Simulation summary

Ba2PdGa [R3m] by r²SCAN+rVV10 -> layer thickness between outermost nuclei 4.08 Å, layer strain when freed 1.4 %, layer spacing in the crystal 8.64 Å, shortest contact between layers 5.08 Å
CH3KO4S [P21/c] by r²SCAN+rVV10 -> layer thickness between outermost nuclei 9.30 Å, layer strain when freed -0.2 %, layer spacing in the crystal 9.01 Å, shortest contact between layers 2.22 Å